Calculated properties

infinite-layer SrFeO2, temperature: 300, grain: 50; Boltzmann equation in r2SCAN+U (remark: without scattering by spins); Tr(κph)/3 at room temperature from the phonon Boltzmann equation at the r2SCAN+U level: 7.31 W/mK; minimum over directions of the lattice thermal conductivity κl at room temperature from Boltzmann transport using r2SCAN with a Hubbard U correction: 4.82 W/mK; lattice thermal conductivity anisotropy κ_max/κ_min at room temperature (r2SCAN+U, BTE): 1.77; mean phonon thermal conductivity κph at room temperature and 50 nm grain size calculated using r2SCAN with a Hubbard U correction: 5.1 W/mK
RbCoMn2O6 (P-31m), temperature: 300; Boltzmann equation in r2SCAN+U (remark: without scattering by spins); Tr(κph)/3 at room temperature from the phonon Boltzmann equation at the r2SCAN+U level: 26.18 W/mK; smallest eigenvalue of the κ_lat tensor (r2SCAN+U, T = 300 K): 1.58 W/mK
NiTiGe2O7 (#1), temperature: 300; Boltzmann equation in r2SCAN+U (remark: without scattering by spins); Tr(κph)/3 at room temperature from the phonon Boltzmann equation at the r2SCAN+U level: 5.25 W/mK; smallest eigenvalue of the κ_lat tensor (r2SCAN+U, T = 300 K): 4.30 W/mK; lattice thermal conductivity anisotropy κ_max/κ_min at room temperature (r2SCAN+U, BTE): 1.49
RaNiO3 (#194), temperature: 300; Boltzmann equation in r2SCAN+U; Tr(κph)/3 at room temperature from the phonon Boltzmann equation at the r2SCAN+U level: 20.62 W/mK; smallest eigenvalue of the κ_lat tensor (r2SCAN+U, T = 300 K): 3.29 W/mK; κ_lat anisotropy (most conductive over least conductive direction) at room temperature calculated with r2SCAN+U: 16.8; mode-averaged phonon linewidth normalized by frequency at room temperature in r2SCAN with a Hubbard U correction: 1.4 %; relative contribution of phonon coherences to the lattice thermal conductivity at room temperature (BTE, r2SCAN+U): 1.22 %
Ni3MnO4 (#221), temperature: 300, grain: 20; Boltzmann equation in r2SCAN+U (remark: without scattering by spins); Tr(κph)/3 at room temperature from the phonon Boltzmann equation at the r2SCAN+U level: 27.77 W/mK; minimum over directions of the lattice thermal conductivity κl at room temperature from Boltzmann transport using r2SCAN with a Hubbard U correction: 27.77 W/mK; lattice thermal conductivity anisotropy κ_max/κ_min at room temperature (r2SCAN+U, BTE): 1.00; mean phonon thermal conductivity κph at room temperature and 20 nm grain size calculated using r2SCAN with a Hubbard U correction: 7.3 W/mK
CsNi2CoO6 (#162), temperature: 300; Boltzmann equation in r2SCAN+U; Tr(κph)/3 at room temperature from the phonon Boltzmann equation at the r2SCAN+U level: 45.98 W/mK; smallest eigenvalue of the κ_lat tensor (r2SCAN+U, T = 300 K): 1.33 W/mK; κ_lat anisotropy (most conductive over least conductive direction) at room temperature calculated with r2SCAN+U: 51.2; mode-averaged phonon linewidth normalized by frequency at room temperature in r2SCAN with a Hubbard U correction: 0.7 %; relative contribution of phonon coherences to the lattice thermal conductivity at room temperature (BTE, r2SCAN+U): 1.14 %
CuBO2 (#122), temperature: 300, grain: 20; Boltzmann equation in r2SCAN+U; Tr(κph)/3 at room temperature from the phonon Boltzmann equation at the r2SCAN+U level: 8.63 W/mK; minimum over directions of the lattice thermal conductivity κl at room temperature from Boltzmann transport using r2SCAN with a Hubbard U correction: 8.49 W/mK; lattice thermal conductivity anisotropy κ_max/κ_min at room temperature (r2SCAN+U, BTE): 1.05; mean fractional linewidth ⟨Γ/ω⟩ at room temperature from the r2SCAN+U phonon Boltzmann equation: 2.64 %; relative contribution of phonon coherences to the lattice thermal conductivity at room temperature (BTE, r2SCAN+U): 6.02 %; mean phonon thermal conductivity κph at room temperature and 20 nm grain size calculated using r2SCAN with a Hubbard U correction: 4.2 W/mK
VBrF2 (#12), temperature: 300; Boltzmann equation in r2SCAN+U+rVV10 (remark: without scattering by spins); Tr(κph)/3 at room temperature from the phonon Boltzmann equation at the r2SCAN+U level: 5.81 W/mK; minimum over directions of the lattice thermal conductivity κl at room temperature from Boltzmann transport using r2SCAN with a Hubbard U correction: 1.28 W/mK; highest-to-lowest directional LTC ratio at room temperature in r2SCAN+U with dispersion correction: 6.4
LiBaAlV2Si3O12 (P21), temperature: 300; Boltzmann equation in r2SCAN+U (remark: without scattering by spins); Tr(κph)/3 at room temperature from the phonon Boltzmann equation at the r2SCAN+U level: 3.16 W/mK; smallest eigenvalue of the κ_lat tensor (r2SCAN+U, T = 300 K): 0.85 W/mK; κ_lat anisotropy (most conductive over least conductive direction) at room temperature calculated with r2SCAN+U: 5.2
NbMoO5 (#8), temperature: 300; Boltzmann equation in r2SCAN+U (remark: without scattering by spins); Tr(κph)/3 at room temperature from the phonon Boltzmann equation at the r2SCAN+U level: 10.15 W/mK; smallest eigenvalue of the κ_lat tensor (r2SCAN+U, T = 300 K): 8.27 W/mK; κ_lat anisotropy (most conductive over least conductive direction) at room temperature calculated with r2SCAN+U: 1.6
TiV2O7 (#14), temperature: 300; Boltzmann equation in r2SCAN+U; Tr(κph)/3 at room temperature from the phonon Boltzmann equation at the r2SCAN+U level: 1.69 W/mK; minimum over directions of the lattice thermal conductivity κl at room temperature from Boltzmann transport using r2SCAN with a Hubbard U correction: 1.31 W/mK; lattice thermal conductivity anisotropy κ_max/κ_min at room temperature (r2SCAN+U, BTE): 1.75; mode-averaged phonon linewidth normalized by frequency at room temperature in r2SCAN with a Hubbard U correction: 4.5 %; proportion of κ_lat carried by intermode tunnelling at room temperature calculated with r2SCAN+U: 37 %
RaCu2O4 (#69), temperature: 300; Boltzmann equation in r2SCAN+U; Tr(κph)/3 at room temperature from the phonon Boltzmann equation at the r2SCAN+U level: 13.26 W/mK; smallest eigenvalue of the κ_lat tensor (r2SCAN+U, T = 300 K): 3.74 W/mK; κ_lat anisotropy (most conductive over least conductive direction) at room temperature calculated with r2SCAN+U: 8.2; mode-averaged phonon linewidth normalized by frequency at room temperature in r2SCAN with a Hubbard U correction: 1.5 %; relative contribution of phonon coherences to the lattice thermal conductivity at room temperature (BTE, r2SCAN+U): 2.69 %